Relaxed structures from a DFT study of these cases:
- an N dangling bond (backed by two Si) with added F near the interface of Si3N4 on the polar faces of Al0.25Ga0.75N
- an N dangling bond (backed by two Si) near the interface of Si3N4 on the polar faces of Al0.25Ga0.75N

They can include metastable forms and reference structures, such as a clean host or a free molecule. Learned potentials proposed many of the starting structures, and made any amorphous part.

A periodic cell (Al20FGa55H20N146Si50, charge +4), relaxed in r2SCAN:
292
Lattice="11.4786 0 0 -0.4415 11.4701 0 -0.3003 -0.2072 23.7841" pbc="T T T"
H 7.245 10.31 0.02
N 10.194 1.196 0.471
N 0.029 6.633 0.539
N 9.164 4.394 0.661
N 6.089 5.012 0.737
N 6.987 1.971 0.804
N 3.838 2.716 0.818
N 0.741 3.519 0.846
N 2.122 8.897 0.826
N 10.558 9.681 0.808
N 4.297 11.075 0.782
N 8.296 7.364 0.912
N 5.237 8.038 0.891
N 1.636 0.427 0.981
N 3.085 5.797 0.979
N 7.458 10.416 1.001
Ga 8.744 2.499 1.252
Ga 10.123 7.862 1.334
Al 9.239 10.959 1.312
Ga 6.532 0.259 1.44
Ga 3.383 0.9 1.449
Al 0.377 1.693 1.369
Ga 5.684 3.194 1.403
Ga 10.934 4.873 1.4
Ga 7.834 5.567 1.436
Al 4.787 6.27 1.435
Ga 1.763 7.064 1.382
Al 0.829 10.167 1.411
Ga 2.565 4.064 1.461
Ga 6.981 8.624 1.542
Ga 3.899 9.321 1.497
N 8.787 2.511 3.245
N 9.223 10.935 3.224
N 0.357 1.749 3.272
N 10.959 4.843 3.304
N 10.1 7.843 3.285
N 0.86 10.082 3.313
N 6.523 0.206 3.376
N 3.484 0.955 3.385
N 5.66 3.316 3.352
N 2.577 4.058 3.398
N 7.821 5.543 3.354
N 4.816 6.324 3.351
N 1.736 7.109 3.36
N 6.943 8.609 3.445
N 3.894 9.32 3.416
Ga 1.682 0.444 3.937
Ga 10.089 1.232 3.941
Ga 6.997 2.011 3.937
Ga 9.195 4.287 3.948
Al 3.042 5.83 3.932
Ga 10.539 9.648 3.925
Ga 3.904 2.753 3.993
Ga 0.797 3.52 3.963
Al 6.087 5.056 3.967
Ga -0.041 6.608 3.986
Ga 8.328 7.341 3.97
Al 5.214 8.078 4.009
Al 2.138 8.859 3.993
Ga 7.454 10.427 3.968
Ga 4.341 11.139 4.037
N 2.998 5.844 5.848
N 1.696 0.461 5.903
N 10.095 1.228 5.889
N 6.986 1.96 5.902
N 3.893 2.751 5.936
N 0.778 3.545 5.913
N 9.251 4.301 5.894
N 6.103 5.045 5.851
N -0.029 6.56 5.933
N 8.334 7.361 5.903
N 5.189 8.128 5.888
N 2.163 8.852 5.892
N 10.536 9.653 5.873
N 7.421 10.455 5.917
N 4.365 11.132 5.991
Al 6.55 0.214 6.523
Ga 0.38 1.742 6.546
Ga 8.762 2.502 6.505
Ga 5.673 3.264 6.526
Ga 2.567 4.056 6.52
Al 10.982 4.805 6.511
Ga 7.873 5.561 6.485
Ga 4.774 6.322 6.513
Al 1.719 7.096 6.487
Ga 10.111 7.873 6.518
Ga 6.976 8.642 6.495
Al 3.892 9.362 6.518
Ga 0.828 10.139 6.539
Ga 9.21 10.915 6.533
Ga 3.454 0.963 6.567
N 6.54 0.218 8.434
N 10.997 4.793 8.41
N 7.828 5.561 8.422
N 1.729 7.099 8.378
N 6.946 8.63 8.443
N 3.923 9.331 8.418
N 0.415 1.708 8.521
N 8.757 2.506 8.45
N 5.634 3.29 8.492
N 2.614 4.011 8.489
N 4.827 6.32 8.474
N 10.107 7.911 8.463
N 0.845 10.188 8.516
N 9.213 10.916 8.49
N 3.427 1.002 8.564
Ga 9.201 4.321 9.003
Al 6.112 5.043 9.033
Ga -0.038 6.607 9.011
Ga 8.317 7.365 8.998
Al 5.228 8.091 9.021
Ga 4.333 11.121 9.037
Al 1.692 0.451 9.13
Ga 10.086 1.239 9.088
Ga 6.984 2.001 9.074
Al 3.908 2.778 9.081
Ga 0.841 3.523 9.119
Ga 3.024 5.823 9.078
Ga 2.151 8.857 9.101
Ga 7.431 10.407 9.069
Ga 10.557 9.686 9.166
N 9.197 4.326 10.93
N 6.134 5.016 10.934
N -0.013 6.65 10.939
N 8.347 7.394 10.915
N 5.216 8.094 10.916
N 10.075 1.3 11.041
N 3.92 2.771 11.035
N 2.975 5.846 11.039
N 7.429 10.419 11.044
N 4.285 11.046 11.037
N 1.677 0.454 11.097
N 7.042 1.983 11.056
N 0.827 3.503 11.134
N 2.18 8.81 11.079
N 10.565 9.756 11.202
Ga 3.474 0.96 11.426
Al 8.793 2.591 11.531
Ga 10.966 4.878 11.498
Ga 4.793 6.283 11.54
Ga 6.493 0.18 11.599
Ga 5.712 3.258 11.616
Ga 7.871 5.634 11.552
Ga 10.102 7.902 11.585
Ga 6.99 8.603 11.552
Al 3.923 9.25 11.6
Al 0.342 1.726 11.651
Al 1.669 7.072 11.66
Ga 9.141 11.024 11.704
Ga 2.598 4.078 11.772
Ga 0.936 10.102 11.856
H 0.217 1.526 13.232
N 8.936 2.96 13.341
N 10.781 5.21 13.429
N 6.163 0.103 13.469
N 8.065 5.788 13.482
N 5.023 6.135 13.453
N 1.399 7.139 13.546
N 9.993 7.815 13.489
N 6.985 8.316 13.456
N 4.057 8.698 13.559
H 4.073 1.306 13.725
N 5.659 3.229 13.733
N 2.993 4.304 13.664
N 9.012 0.018 13.801
H -0.034 4.536 13.841
N 1.582 9.829 13.82
H 6.623 3.504 13.949
Si 9.147 4.581 13.91
Si 8.393 7.431 14
Si 5.498 7.648 14.039
H 4.247 9.632 13.951
Si -0.216 6.832 14.108
Si 4.608 4.682 14.214
Si 5.488 1.449 14.331
H 0.44 2.68 14.282
Si 2.381 8.333 14.314
H 9.322 10.989 14.335
Si 8.934 1.729 14.482
Si 6.971 11.188 14.524
N 0.539 3.432 14.981
Si 2.143 3.955 15.105
Si 0.862 10.57 15.108
N 7.321 1.432 15.21
N 1.469 0.783 15.359
N 10.634 10.611 15.529
N 9.194 4.319 15.579
N 10.124 1.849 15.708
N 3.264 2.741 15.682
N 8.471 7.844 15.716
N 5.687 7.651 15.754
N 6.591 10.166 15.801
N -0.375 6.778 15.867
Si 10.611 3.475 16.017
N 4.732 4.785 15.959
N 2.792 8.039 16.009
Si -0.153 0.773 16.125
N 4.852 0.783 16.227
Si 2.841 1.24 16.231
H 7.345 1.589 16.219
H 8.992 5.097 16.192
N 1.969 5.252 16.281
Si 7.045 8.557 16.306
Si 9.812 7.566 16.748
Si 4.359 7.911 16.738
Si 4.454 3.283 16.781
N 1.262 10.026 16.758
Si 5.359 10.78 16.897
Si 0.502 5.751 17.014
Si 3.474 5.38 17.078
Si -0.397 10.176 17.153
N 5.22 1.828 17.295
N 4.228 9.568 17.35
N 11.064 4.189 17.48
Si 2.486 9.155 17.451
H 6.827 6.035 17.689
N -0.216 0.299 17.849
N 2.379 1.421 17.829
N 10.291 8.894 17.81
F 8.736 2.096 17.996
N 9.414 6.43 17.953
N 4.067 6.698 17.956
N 7.081 8.752 18.019
N 6.896 0.062 18.059
N 3.543 3.971 18.066
H 1.715 0.745 18.179
N 0.611 6.745 18.447
Si 7.94 5.99 18.65
Si 2.626 2.758 18.838
Si 7.408 10.32 18.783
Si 5.865 1.161 18.934
Si 10.08 3.917 18.94
N 9.665 2.201 19.145
N 8.387 4.439 19.205
Si 10.577 6.522 19.236
N 2.109 8.843 19.188
Si 10.372 0.634 19.327
N 8.991 10.637 19.409
Si 10.117 9.278 19.512
Si 6.497 8.113 19.588
Si 4.279 6.285 19.687
N 4.945 -0.104 19.791
Si 1.612 7.263 19.798
N 1.267 3.051 19.865
N 3.741 2.292 20.013
N 6.32 2.507 19.953
N 5.425 4.92 19.995
N 10.953 5.001 19.954
N 2.571 5.855 20.135
N 7.505 6.856 20.107
N 4.887 7.92 20.132
Si 7.111 4.013 20.237
N 9.889 7.76 20.192
N 6.64 9.734 20.195
N 2.124 0.304 20.377
Si 1.72 10.053 20.442
Si 4.857 3.382 20.54
Si 1.139 4.668 20.511
N -0.026 9.866 20.464
Si 3.759 0.725 20.653
Si 4.769 9.711 20.679
Si 1.124 1.589 20.93
N 10.983 0.927 21.01
H -0.395 10.649 21.017
N 0.685 7.353 21.406
Si 8.683 7.354 21.353
H 0.17 8.233 21.386
N 3.128 9.86 21.541
Si 7.256 10.08 21.795
N 8.355 0.276 22.023
N 7.348 4.223 21.983
N 4.527 3.622 22.221
N 0.78 4.829 22.214
N 9.534 6.002 22.212
N 8.202 8.731 22.194
N 4.084 0.925 22.324
N 5.521 10.133 22.268
H 7.558 0.803 22.4
Si 9.795 1.247 22.395
N 1.666 2.277 22.417
N 10.119 3.023 22.37
H 5.53 6.113 22.359
Si -0.179 6.233 22.521
Si 8.951 4.369 22.671
Si 5.783 4.715 22.767
Si 4.045 10.814 22.824
Si 3.439 2.402 22.882
Si 0.366 3.34 22.912
H 1.902 8.666 23.589
H 10.198 9.443 23.568
H 7.933 7.325 23.688
H 4.974 7.903 23.655

A periodic cell (Al20FGa55H20N146Si50), relaxed in r2SCAN:
292
Lattice="11.4786 0 0 -0.4415 11.4701 0 -0.3003 -0.2072 23.7841" pbc="T T T"
H 7.216 10.353 0.018
N 10.162 1.202 0.491
N 0.029 6.637 0.55
N 9.152 4.436 0.717
N 6.957 2.005 0.812
N 3.808 2.718 0.846
N 6.05 5.038 0.786
N 2.104 8.906 0.839
N 10.537 9.686 0.824
N 4.284 11.09 0.776
N 1.609 0.42 0.937
N 0.731 3.526 0.851
N 8.278 7.382 0.918
N 5.219 8.051 0.911
N 3.079 5.812 0.951
N 7.44 10.438 1
Ga 8.692 2.534 1.277
Ga 10.119 7.859 1.333
Al 9.219 10.963 1.327
Ga 6.513 0.296 1.429
Ga 3.334 0.895 1.442
Al 0.388 1.686 1.364
Ga 5.656 3.204 1.421
Ga 10.936 4.884 1.416
Ga 1.772 7.057 1.383
Al 0.816 10.191 1.411
Ga 2.558 4.106 1.467
Ga 7.799 5.59 1.461
Al 4.736 6.281 1.462
Ga 6.962 8.646 1.538
Ga 3.88 9.34 1.495
N 9.206 10.941 3.235
N 0.339 1.756 3.273
N 8.771 2.523 3.267
N 10.949 4.85 3.323
N 10.084 7.844 3.291
N 0.842 10.079 3.321
N 6.507 0.212 3.375
N 3.469 0.957 3.384
N 5.638 3.328 3.373
N 2.557 4.06 3.41
N 7.801 5.555 3.379
N 4.803 6.336 3.379
N 1.718 7.117 3.376
N 6.929 8.619 3.446
N 3.878 9.326 3.418
Ga 1.665 0.445 3.926
Ga 10.079 1.244 3.948
Ga 6.974 2.018 3.94
Al 3.023 5.833 3.932
Ga 10.529 9.65 3.931
Ga 3.88 2.755 3.996
Ga 0.787 3.52 3.973
Ga 9.184 4.297 3.961
Al 6.065 5.064 3.985
Ga -0.049 6.615 3.997
Ga 8.313 7.35 3.979
Al 5.198 8.084 4.015
Al 2.12 8.86 3.998
Ga 7.433 10.438 3.973
Ga 4.324 11.147 4.036
N 1.679 0.458 5.893
N 10.084 1.226 5.895
N 6.973 1.957 5.905
N 3.88 2.748 5.933
N 0.762 3.542 5.922
N 9.239 4.302 5.905
N 6.092 5.044 5.865
N 2.985 5.843 5.853
N -0.044 6.559 5.943
N 8.323 7.362 5.912
N 5.179 8.131 5.892
N 2.151 8.852 5.897
N 10.523 9.65 5.879
N 7.409 10.455 5.92
N 4.354 11.129 5.984
Al 6.533 0.211 6.532
Ga 8.748 2.499 6.514
Ga 5.654 3.259 6.537
Ga 2.556 4.05 6.528
Al 10.972 4.802 6.524
Ga 7.86 5.56 6.5
Ga 4.76 6.321 6.523
Al 1.709 7.094 6.494
Ga 10.1 7.873 6.535
Ga 6.964 8.643 6.507
Al 3.881 9.365 6.526
Ga 9.198 10.914 6.544
Ga 3.44 0.961 6.567
Ga 0.372 1.736 6.561
Ga 0.818 10.143 6.553
N 6.527 0.208 8.431
N 10.988 4.786 8.415
N 7.819 5.551 8.431
N 1.719 7.089 8.38
N 6.939 8.619 8.447
N 3.916 9.323 8.412
N 3.414 0.995 8.525
N 0.411 1.695 8.526
N 8.749 2.498 8.452
N 5.622 3.279 8.49
N 2.605 4.001 8.484
N 4.82 6.311 8.477
N 10.1 7.905 8.473
N 0.839 10.184 8.522
N 9.204 10.908 8.492
Ga 9.194 4.31 9.022
Ga -0.045 6.597 9.029
Ga 8.309 7.355 9.02
Al 5.217 8.086 9.031
Ga 10.081 1.23 9.106
Ga 6.971 1.99 9.087
Al 3.891 2.751 9.104
Ga 0.836 3.512 9.133
Al 6.102 5.027 9.05
Ga 3.015 5.809 9.092
Ga 2.149 8.849 9.11
Ga 7.419 10.402 9.083
Ga 4.301 11.128 9.068
Al 1.71 0.447 9.168
Ga 10.551 9.685 9.193
N 9.195 4.31 10.938
N 6.129 4.991 10.941
N -0.017 6.632 10.949
N 8.345 7.372 10.927
N 5.213 8.08 10.914
N 10.065 1.288 11.045
N 3.9 2.755 11
N 2.966 5.832 11.036
N 7.424 10.401 11.038
N 4.258 11.039 11.005
N 1.682 0.444 11.088
N 7.032 1.968 11.051
N 0.821 3.486 11.127
N 2.181 8.79 11.071
N 10.555 9.743 11.208
Ga 10.967 4.854 11.525
Ga 6.46 0.157 11.59
Al 0.348 1.7 11.649
Al 8.779 2.576 11.555
Ga 5.668 3.218 11.624
Ga 7.862 5.608 11.586
Ga 4.785 6.265 11.552
Ga 10.101 7.888 11.612
Ga 6.986 8.588 11.565
Al 3.928 9.257 11.606
Ga 3.469 0.959 11.714
Al 1.669 7.057 11.675
Ga 9.124 11.017 11.749
Ga 2.607 4.048 11.785
Ga 0.947 10.103 11.85
H 0.228 1.518 13.224
H 3.696 1.113 13.284
N 8.91 2.95 13.349
N 6.091 -0.003 13.422
N 10.804 5.175 13.446
N 5.024 6.102 13.443
N 8.081 5.756 13.498
N 1.403 7.126 13.549
N 10.005 7.793 13.506
N 6.994 8.275 13.453
N 4.075 8.67 13.55
N 5.594 3.131 13.718
N 2.972 4.269 13.654
N 9.015 -0.023 13.76
N 1.629 9.805 13.774
H 6.571 3.383 13.915
H -0.013 4.509 13.882
Si 9.157 4.551 13.934
H 4.267 9.608 13.943
Si 8.404 7.396 14.009
Si 5.503 7.608 14.04
Si -0.203 6.807 14.125
Si 4.578 4.648 14.2
H 0.462 2.691 14.293
Si 2.403 8.313 14.304
H 9.329 10.961 14.299
Si 5.636 1.343 14.451
Si 8.846 1.717 14.514
Si 6.966 11.167 14.475
N 0.576 3.398 15.028
N 7.285 1.371 15.131
Si 2.195 3.908 15.125
Si 0.955 10.583 15.056
N 1.582 0.787 15.31
N 10.712 10.621 15.402
N 10.162 1.82 15.608
N 9.233 4.302 15.592
N 3.406 2.752 15.709
N 8.464 7.819 15.721
N 4.679 0.474 15.77
N 5.687 7.656 15.752
N 6.607 10.171 15.795
N 4.756 4.846 15.928
N -0.37 6.739 15.876
Si -0.064 0.794 15.97
N 2.813 8.049 16.004
Si 3.049 1.188 16.119
Si 10.619 3.431 16.077
H 8.977 5.039 16.232
N 2 5.268 16.243
Si 7.041 8.573 16.295
Si 9.805 7.511 16.746
N 1.271 10.021 16.72
Si 4.596 3.359 16.822
Si 4.377 7.941 16.752
Si 5.277 10.87 16.777
H 6.525 2.122 16.984
Si 3.492 5.405 17.039
Si 0.536 5.704 17.023
Si -0.402 10.167 17.03
Si 2.499 9.175 17.434
N 4.234 9.589 17.38
N -0.313 4.177 17.503
N 5.748 2.397 17.59
N -0.205 0.311 17.698
N 10.294 8.897 17.736
N 2.573 1.37 17.758
F 9.24 2.726 17.825
H 6.84 5.931 17.773
N 6.823 0.119 18.04
N 3.56 4.023 18.047
N 9.399 6.384 17.96
N 4.083 6.71 17.957
N 7.062 8.754 18.011
H 2.024 0.635 18.173
N 0.617 6.747 18.444
Si 7.961 5.927 18.73
Si 7.335 10.351 18.72
Si 2.746 2.747 18.758
Si 10.081 3.724 18.948
Si 5.886 1.305 19.022
Si 10.347 0.575 19.084
Si 10.586 6.442 19.227
N 2.081 8.881 19.183
N 8.972 10.625 19.301
N 8.441 4.436 19.412
Si 10.11 9.256 19.436
Si 6.507 8.123 19.581
Si 4.286 6.28 19.684
N 4.979 -0.101 19.823
N 10.127 2.078 19.791
N 1.459 3.096 19.849
Si 1.602 7.29 19.79
N 3.941 2.24 19.878
N 10.974 4.939 19.941
N 5.439 4.898 20.055
N 2.581 5.899 20.146
N 7.508 6.88 20.133
N 4.897 7.928 20.137
N 9.929 7.75 20.153
N 6.649 9.758 20.185
N 6.439 2.454 20.298
N 2.127 0.357 20.368
Si 7.138 4.025 20.38
N -0.062 9.95 20.399
Si 1.702 10.095 20.425
Si 1.163 4.696 20.476
Si 4.916 3.359 20.624
Si 3.785 0.721 20.65
Si 4.777 9.727 20.66
N 10.936 1.242 20.838
Si 1.189 1.702 20.861
H -0.473 10.65 21.006
Si 8.716 7.401 21.323
N 0.71 7.393 21.434
H 0.139 8.233 21.379
N 3.115 9.897 21.53
H 7.577 0.945 21.698
Si 7.257 10.108 21.785
N 8.352 0.324 21.971
N 7.312 4.335 22.112
N 0.788 4.841 22.203
N 9.544 6.055 22.234
N 8.253 8.793 22.176
N 4.058 0.953 22.329
N 4.468 3.646 22.265
N 5.518 10.139 22.269
N 1.645 2.298 22.41
N 10.068 3.076 22.444
H 5.412 6.15 22.415
Si 9.699 1.335 22.481
Si -0.16 6.251 22.509
Si 8.929 4.451 22.729
Si 5.718 4.763 22.817
Si 4.037 10.834 22.812
Si 3.405 2.414 22.915
Si 0.357 3.369 22.913
H 1.878 8.672 23.602
H 10.163 9.447 23.585
H 7.925 7.319 23.689
H 4.945 7.895 23.674

A periodic cell (Al20FGa55H20N146Si50, charge -2), relaxed in r2SCAN:
292
Lattice="11.4786 0 0 -0.4415 11.4701 0 -0.3003 -0.2072 23.7841" pbc="T T T"
H 7.286 10.339 0.028
N 10.187 1.202 0.538
N 0.039 6.627 0.547
N 9.178 4.406 0.703
N 6.993 1.984 0.815
N 6.079 5.027 0.791
N 2.121 8.897 0.834
N 10.557 9.682 0.823
N 4.304 11.079 0.779
N 3.842 2.712 0.852
N 0.757 3.522 0.862
N 8.297 7.368 0.918
N 5.238 8.041 0.909
N 1.635 0.417 0.982
N 3.099 5.804 0.971
N 7.466 10.423 1.018
Ga 8.756 2.49 1.241
Ga 10.137 7.852 1.312
Al 9.246 10.974 1.321
Ga 6.533 0.277 1.417
Ga 3.365 0.893 1.432
Al 0.398 1.68 1.365
Ga 5.688 3.19 1.403
Ga 10.953 4.872 1.397
Ga 7.834 5.566 1.44
Ga 1.781 7.046 1.362
Al 0.834 10.184 1.406
Ga 2.577 4.088 1.454
Al 4.763 6.269 1.451
Ga 6.984 8.632 1.529
Ga 3.897 9.332 1.483
N 9.225 10.931 3.242
N 0.356 1.753 3.285
N 8.788 2.513 3.265
N 10.964 4.844 3.317
N 10.099 7.839 3.284
N 0.857 10.067 3.322
N 6.524 0.201 3.373
N 3.493 0.951 3.386
N 5.66 3.32 3.367
N 2.576 4.052 3.408
N 7.822 5.546 3.37
N 4.824 6.33 3.375
N 1.733 7.111 3.369
N 6.944 8.61 3.444
N 3.893 9.317 3.414
Ga 1.683 0.44 3.904
Ga 10.094 1.239 3.939
Ga 6.997 2.011 3.922
Ga 9.2 4.284 3.945
Al 3.04 5.827 3.91
Ga 10.544 9.643 3.922
Ga 3.901 2.75 3.983
Ga 0.804 3.517 3.961
Al 6.086 5.055 3.969
Ga -0.036 6.608 3.981
Ga 8.329 7.341 3.964
Al 5.213 8.078 4.005
Al 2.135 8.851 3.989
Ga 7.452 10.43 3.961
Ga 4.342 11.139 4.027
N 2.997 5.84 5.84
N 1.693 0.453 5.884
N 10.095 1.221 5.893
N 6.984 1.952 5.897
N 3.892 2.745 5.926
N 0.775 3.54 5.917
N 9.251 4.298 5.898
N 6.103 5.04 5.854
N -0.031 6.556 5.934
N 8.333 7.359 5.903
N 5.188 8.127 5.885
N 2.163 8.848 5.891
N 10.535 9.647 5.874
N 7.419 10.451 5.915
N 4.367 11.123 5.98
Al 6.544 0.208 6.524
Ga 0.385 1.732 6.547
Ga 8.758 2.494 6.503
Ga 5.666 3.254 6.524
Ga 2.569 4.048 6.515
Al 10.983 4.799 6.511
Ga 7.87 5.556 6.487
Ga 4.769 6.317 6.51
Al 1.721 7.091 6.483
Ga 10.112 7.871 6.521
Ga 6.973 8.641 6.496
Al 3.891 9.362 6.519
Ga 0.829 10.14 6.543
Ga 9.209 10.909 6.537
Ga 3.451 0.958 6.557
N 6.533 0.209 8.424
N 8.754 2.496 8.441
N 10.997 4.787 8.402
N 7.821 5.552 8.419
N 1.73 7.092 8.37
N 6.939 8.623 8.436
N 3.92 9.324 8.406
N 3.42 0.995 8.518
N 0.417 1.692 8.513
N 5.626 3.279 8.478
N 2.614 4.002 8.473
N 4.823 6.312 8.465
N 10.106 7.908 8.457
N 0.843 10.183 8.512
N 9.209 10.904 8.485
Ga 9.202 4.31 9.005
Al 6.1 5.027 9.039
Ga -0.037 6.602 9.013
Ga 8.314 7.361 8.999
Al 5.218 8.085 9.027
Ga 10.086 1.227 9.097
Ga 6.974 1.992 9.08
Al 3.896 2.751 9.101
Ga 0.845 3.507 9.121
Ga 3.019 5.809 9.091
Ga 2.152 8.852 9.112
Ga 7.423 10.403 9.083
Ga 4.307 11.128 9.066
Al 1.714 0.444 9.161
Ga 10.557 9.686 9.193
N 9.202 4.315 10.916
N 6.116 4.993 10.925
N -0.011 6.645 10.925
N 8.344 7.388 10.898
N 5.207 8.079 10.91
N 10.063 1.287 11.031
N 7.029 1.975 11.04
N 3.9 2.756 10.995
N 2.962 5.833 11.034
N 7.422 10.407 11.037
N 4.26 11.042 11
N 1.678 0.441 11.072
N 0.826 3.48 11.106
N 2.18 8.802 11.072
N 10.554 9.746 11.204
Al 8.778 2.578 11.538
Ga 10.988 4.861 11.498
Ga 7.854 5.622 11.539
Ga 6.459 0.166 11.596
Al 0.348 1.696 11.644
Ga 5.664 3.222 11.633
Ga 4.78 6.264 11.567
Ga 10.099 7.888 11.606
Ga 6.981 8.589 11.563
Al 3.927 9.262 11.611
Ga 3.46 0.959 11.712
Al 1.669 7.067 11.677
Ga 2.602 4.047 11.797
Ga 9.124 11.02 11.763
Ga 0.942 10.111 11.879
H 0.232 1.492 13.212
H 3.637 1.095 13.276
N 8.912 2.956 13.323
N 6.091 0.019 13.425
N 10.833 5.193 13.394
N 8.066 5.767 13.423
N 6.977 8.27 13.441
N 4.999 6.103 13.461
N 1.397 7.156 13.537
N 9.993 7.795 13.491
N 4.059 8.693 13.547
N 5.575 3.138 13.718
N 2.945 4.264 13.662
N 9.025 -0.016 13.762
Si 9.185 4.588 13.833
N 1.577 9.835 13.805
H 6.55 3.397 13.916
H -0.021 4.511 13.889
H 4.263 9.624 13.949
Si 8.393 7.392 14.003
Si 5.486 7.616 14.049
Si -0.205 6.825 14.129
Si 4.545 4.645 14.228
H 0.396 2.699 14.343
Si 2.379 8.345 14.319
H 9.335 10.981 14.332
Si 5.638 1.355 14.476
Si 8.867 1.731 14.508
Si 6.97 11.189 14.481
N 0.503 3.448 15.03
N 7.294 1.397 15.12
Si 2.136 3.908 15.136
Si 0.892 10.609 15.103
N 1.534 0.809 15.364
N 9.332 4.554 15.468
N 10.663 10.658 15.481
N 10.134 1.851 15.641
N 3.366 2.75 15.71
N 8.457 7.83 15.705
N 4.675 0.486 15.776
N 5.684 7.671 15.754
N 6.602 10.184 15.784
N -0.34 6.808 15.87
N 4.739 4.825 15.954
N 2.811 8.069 15.998
Si -0.113 0.826 16.105
Si 3.017 1.19 16.148
Si 10.495 3.502 16.137
H 8.537 4.719 16.058
N 1.993 5.296 16.221
Si 7.046 8.59 16.299
Si 9.803 7.527 16.746
N 1.25 10.013 16.74
Si 4.368 7.944 16.755
Si 5.283 10.876 16.794
Si 4.537 3.339 16.855
H 6.493 2.145 17.002
Si 0.526 5.729 17.017
Si 3.462 5.395 17.058
Si -0.421 10.197 17.115
F 9.022 3.243 17.373
Si 2.49 9.178 17.449
N 4.235 9.595 17.377
N -0.285 4.227 17.496
N 5.704 2.384 17.608
H 6.815 6.016 17.748
N -0.205 0.311 17.814
N 2.574 1.355 17.794
N 10.264 8.904 17.762
N 6.849 0.12 18.042
N 9.386 6.408 17.955
N 4.075 6.706 17.95
N 7.077 8.784 18.008
N 3.483 4.004 18.061
H 1.966 0.639 18.167
N 0.604 6.768 18.441
Si 7.934 5.98 18.711
Si 7.395 10.377 18.748
Si 2.659 2.73 18.817
Si 9.969 3.763 18.852
Si 5.934 1.292 19.034
Si 10.569 6.459 19.224
N 2.133 8.849 19.185
Si 10.34 0.713 19.287
N 9.863 2.225 19.425
N 8.374 4.497 19.385
N 9.001 10.648 19.384
Si 10.127 9.273 19.478
Si 6.502 8.146 19.572
Si 4.265 6.288 19.69
N 4.995 -0.069 19.833
Si 1.6 7.264 19.789
N 1.347 2.999 19.907
N 10.918 4.952 19.928
N 3.854 2.289 19.953
N 5.415 4.921 20.062
N 2.57 5.876 20.134
N 7.488 6.904 20.128
N 4.893 7.944 20.123
N 9.918 7.749 20.171
N 6.652 9.768 20.186
N 6.399 2.479 20.278
N 2.159 0.314 20.378
Si 7.124 4.031 20.364
N -0.005 9.867 20.415
Si 1.726 10.058 20.426
Si 1.067 4.621 20.461
Si 4.891 3.381 20.62
Si 3.785 0.746 20.652
Si 4.791 9.736 20.665
Si 1.117 1.552 20.978
H -0.38 10.673 20.968
N 11.077 0.767 21.238
Si 8.706 7.382 21.32
N 0.716 7.377 21.444
H 0.166 8.235 21.387
N 3.144 9.865 21.545
Si 7.281 10.093 21.783
N 8.379 0.264 22.07
N 7.333 4.309 22.106
N 0.776 4.822 22.199
N 9.542 6.029 22.239
N 8.227 8.748 22.204
H 7.564 0.841 22.301
N 4.081 0.943 22.341
N 4.5 3.647 22.287
N 5.542 10.137 22.281
Si 9.843 1.227 22.391
N 1.69 2.292 22.45
N 10.119 3.022 22.439
H 5.459 6.146 22.432
Si -0.165 6.233 22.483
Si 8.967 4.395 22.697
Si 5.754 4.75 22.813
Si 4.054 10.822 22.803
Si 3.423 2.412 22.908
Si 0.374 3.343 22.911
H 1.892 8.669 23.595
H 10.192 9.46 23.582
H 7.945 7.321 23.688
H 4.968 7.892 23.671
